Computed values

Cu₂MgSSe₃Si (space group Cm) was studied in r2SCAN, where its onset of the high-absorption region (α ≥ 10/μm) equals 2.560 eV, its power reflection coefficient at 589 nm equals 25.14 %, its RI at 589 nm equals 3.005, its extinction coefficient at 589 nm equals 0.131, its RI at 193 nm equals 2.477 and its extinction coefficient at 193 nm equals 1.749. Within rVV10, SiTe (space group Cm) (remark: doubtful: the gap is so narrow that the bands may be inverted) is found to have an electron effective mass m* of 0.40 m0. Within r2SCAN, C₁₈H₁₆N₂O₄ (space group P1̄) ((100) in-plane biaxial strain of -2%) is found to have a theoretical Eg^dir of 2.913 eV. Al₂O₆Sr₃ (space group I4/mmm) was studied in r2SCAN, where its cell volume per atom equals 12.9 Å3/atom. Within vdW-DF2, CoGaV₂ (space group Immm) (applied [001]–[010] shear of +3.38%) is found to have an average DOS within approximately ±0.2 eV of the Fermi level of 1.099 states/eV per atom, an average vF of 2.323 10⁵ m/s, an E(ε) − E(0) of 3.259 meV per atom and a τ of 2.334 GPa. P₂Se (space group P3̄m1) was studied in HSE06 (remark: doubtful: it includes the strain energy of another functional's geometry), where its formation energy per atom equals 0.15 eV per atom. As₂In₅P₂Sb (space group R3m) was studied in LDA (remark: doubtful: it includes the strain energy of another functional's geometry), where its formation energy per atom equals -0.14 eV per atom. CuNiSn₂ (space group P2₁/m) was studied in PBEsol, where its cell volume per atom equals 16.8 Å3/atom. HoAs2O4I (space group P4/mmm) was studied in PBEsol, where its average DOS within approximately ±0.2 eV of the Fermi level equals 0.268 states/eV per atom, its spin polarization P close to the Fermi level equals -82.15 % and its maximum local spin moment equals 3.813 Bohr magnetons. AgCrLiO₄ (space group I4̄) (under uniaxial strain of +3.6% in the [001] direction) was studied in SG4, where its onset of the high-absorption region (α ≥ 10/μm) equals 1.902 eV, its power reflection coefficient at 589 nm equals 30.73 %, its RI at 589 nm equals 3.143, its extinction coefficient at 589 nm equals 0.992, its RI at 193 nm equals 1.753 and its extinction coefficient at 193 nm equals 0.957. Within HSE06, C₂H₄N₂NiS₄ (space group P2₁/c) (remark: doubtful: it includes the strain energy of another functional's geometry) is found to have a formation energy per atom of -0.19 eV per atom. Within HSE06+D3(BJ), C7H3F2As (space group P21/m) is found to have a theoretical energy gap of 2.95 eV. Within MS1, C₇Ge₈Sn (space group P3m1) is found to have an average DOS within approximately ±0.4 eV of the Fermi level of 0.198 states/eV per atom. Co₆Cr₈PdPt (space group P2/m) (cell parameters taken from Ti₈Co₆PdPt) was studied in r2SCAN, where its B0 equals 89 GPa. Within MACE-MPA-0 (machine-learned potential), MgAg2GeSe4 (space group Aem2) is found to have a formation energy per atom of -0.39 eV per atom. Ag₅Mg₄Sr (space group P4/mmm) was studied in r2SCAN, where its arithmetic mean of the Voigt and Reuss shear moduli equals 22.06 GPa, its E_VRH equals 58.56 GPa, its elastic stiffness c11 equals 65.26 GPa, its elastic stiffness c12 equals 49.78 GPa, its elastic stiffness c13 equals 47.45 GPa and its elastic stiffness c33 equals 95.63 GPa.